First-principles data

Formula  Symmetry  Theory  Result  experiment
RbBiIF3  C2/m  r2SCAN shifted to the HSE06 gap+SOC  n(589 nm) nearly ⊥ ab 1.97; refractive index at 589 nm in a direction 9° from the a axis 2.04; n_b(589 nm) 2.13  -
C22H18Br2N2O8  C2/m  r2SCAN+rVV10 shifted to the HSE06 gap  index of refraction at 589 nm for light polarized 27° from the c-axis 1.53; n_b(589 nm) 1.93; refractive index at 589 nm in a direction 29° from the a axis 2.03  -
Pd3As2S8  P-3m1  r2SCAN+rVV10 shifted to the HSE06 gap  refractive index perpendicular to the c axis at 589 nm 2.97; refractive index n_c at 589 nm 3.19  -
ZnMnO3  Pnma  r2SCAN+U shifted to the HSE06 gap  refractive index n along [100] at λ = 589 nm 2.31; n_b(589 nm) 2.47; refractive index n_c at 589 nm 2.52  -
BiPaS4  C2/m  r2SCAN+rVV10 shifted to the HSE06 gap  refractive index along a* (λ = 589 nm) 2.55; n_b(589 nm) 3.10; refractive index n_c at 589 nm 3.22  -
YTeCl  Pmmn  r2SCAN+rVV10 shifted to the HSE06 gap  refractive index n along [100] at λ = 589 nm 2.53; n_b(589 nm) 2.89; refractive index n_c at 589 nm 2.30  -
lead telluride  P63/mmc  r2SCAN+rVV10 shifted to the HSE06 gap  refractive index perpendicular to the c axis at 589 nm 5.95; refractive index n_c at 589 nm 6.44  PbTe (Fm-3m): refractive index 5.48 (at 18520 nm), refractive index 5.7 (infrared)
BaBiF6  R-3m  r2SCAN shifted to the HSE06 gap  refractive index perpendicular to the c axis at 589 nm 1.41; refractive index n_c at 589 nm 1.08  -
ZrTeSe4  P2/m  r2SCAN+rVV10 shifted to the HSE06 gap  refractive index n_c at 589 nm 4.50; refractive index n along [100] at λ = 589 nm 3.71; n_b(589 nm) 5.69  -
FrTl3Br4  Cmmm  r2SCAN shifted to the HSE06 gap+SOC  refractive index n along [100] at λ = 589 nm 2.16; n_b(589 nm) 2.17; refractive index n_c at 589 nm 2.17  -
Na2CoAuH6  P-3m1  r2SCAN shifted to the HSE06 gap  refractive index perpendicular to the c axis at 589 nm 2.00; refractive index n_c at 589 nm 2.79  -
C9H12O4  P-1  r2SCAN+rVV10 shifted to the HSE06 gap  RI (λ = 589 nm, close to the ac-plane normal) 1.58; index of refraction at 589 nm for light polarized 34° from the c-axis 1.66; refractive index at 589 nm in a direction 38° from the a axis 1.69  -
V2O3(OH)3  P-1  r2SCAN+U shifted to the HSE06 gap  refractive index at 589 nm in a direction 21° from the a axis 1.34; index of refraction at 589 nm for light polarized 30° from the c-axis 1.89; n (λ = 589 nm, E at 32° to b) 2.06  -
Fr2Ga2As2Se  C2/m  r2SCAN+rVV10 shifted to the HSE06 gap  n(589 nm) nearly ⊥ ab 3.00; refractive index at 589 nm in a direction 9° from the a axis 3.37; n_b(589 nm) 3.38  -
C18H4Cl4N4S4  P-1  r2SCAN+rVV10 shifted to the HSE06 gap  n (λ = 589 nm, E at 26° to b) 1.68; refractive index at 589 nm in a direction 27° from the a axis 2.15; index of refraction at 589 nm for light polarized 19° from the c-axis 5.37  -
NaUO2(BO3)  Pbcm  r2SCAN shifted to the HSE06 gap  refractive index n along [100] at λ = 589 nm 1.84; n_b(589 nm) 1.89; refractive index n_c at 589 nm 1.87  -